1. amorphous Si3N4 with 4.3 NH2 and 4.3 NH per nm², surface N atom (bonded to 2 H and Si, and to Zr of the adsorbate; donating 2 H bonds to N; 0.8 Å below the adsorbate-free surface's top heavy atom) beside intact adsorbed Zr(NMe2)4, coverage 0.86 per nm²: r²SCAN+rVV10 (remark: one small patch, and a learned potential made the glass; the surface is metastable, as it has a lower form; partly dissociated, with a bond stretched by over 18%; a bond of the surface opens) shortest N–H bond 1.02 Å, maximum N–H bond length 1.05 Å, d_N-Si 1.75 Å, length of the N-Zr bond to the adsorbed species 2.39 Å, minimum hydrogen–acceptor distance in hydrogen bonds donated to nitrogen 1.78 Å
2. AlN(0001) with 0.75 ML NH2 and 0.25 ML NH3 together capping every top Al atom, surface N atom (bonded to 2 H and N; accepting 2 H bonds from N; 1.1 Å above the adsorbate-free surface's top heavy atom) beside reacted XeF2 (split into Xe (with no bond to the surface), F (with no bond to the surface) and F (on Al)), surface coverage 1.00 nm⁻²: r²SCAN+rVV10 (remark: the slab has an unscreened polarization field; other products may be lower) shortest N–H bond 1.01 Å, maximum N–H bond length 1.02 Å, internuclear distance of the nitrogen-nitrogen bond 1.44 Å, min. accepted H-bond length (H···A, donor N) 1.88 Å
3. (101) surface of α-cristobalite SiO2 with a single-silanol density of 4.9 nm⁻², N atom (in a molecule with no bond to the surface; bonded to 2 H and C; accepting an H bond from O, donating an H bond to O) of intact adsorbed (3-aminopropyl)triethoxysilane, surface coverage 0.61 nm⁻²: r²SCAN+rVV10 shortest N–H bond 1.01 Å, maximum N–H bond length 1.02 Å, d_N-C 1.47 Å, accepted H-bond length (H···acceptor, O donor) 1.54 Å, H···acceptor distance of the hydrogen bond donated to O 2.29 Å, Δz above the uppermost heavy atom of the adsorbate-free surface 1.3 Å